Q: What does hybrid DFT (HSE06) give for fluorine replacing nitrogen complexed with zinc replacing gallium in gallium nitride GaN (charge 0, spin 1/2, about C1 symmetry, nucleus: Zn with 3 N at 1.96 to 1.98 Å and 1 F at 2.20 Å, part of the defect, 3.43 Å from the atom with the most spin) (remark: this charge is never the stable one; the isotropic part lacks core polarization)?
A: The ⁶⁷Zn Fermi contact parameter a is 2.49 MHz and the ⁶⁷Zn anisotropic hyperfine constant b (A∥ = a + 2b) is 1.33 MHz.

Task: estimate the DD-PBE0 on HSE06 geometries result for silver replacing zinc complexed with nitrogen replacing oxygen in zinc oxide ZnO (charge +2, spin 1, about Cs symmetry, nucleus: Zn with 3 O at 1.91 to 1.93 Å and 1 N at 2.05 Å, 2.05 Å from the atom with the most spin) (remark: rough, as it's sensitive to the k-mesh; the isotropic part lacks core polarization).
Answer: ⁶⁷Zn Fermi contact parameter a 7.55 MHz and ⁶⁷Zn anisotropic hyperfine constant b (A∥ = a + 2b) 3.51 MHz

Q: What does DD-PBE0 on HSE06 geometries give for titanium replacing indium complexed with zinc replacing indium in bixbyite In₂O₃ (space group #206) (charge +1, spin 1/2, on the In site with 6 O at a mean 2.19 Å and the In site with 6 O at a mean 2.19 Å, about C1 symmetry, nucleus: Zn with 4 O at 1.98 to 2.13 Å, part of the defect, 2.68 Å from the atom with the most spin) (remark: a lower, rearranged state exists; the isotropic part lacks core polarization)?
A: The ⁶⁷Zn Fermi contact parameter a is -15.9 MHz and the ⁶⁷Zn anisotropic hyperfine constant b (A∥ = a + 2b) is 1.09 MHz.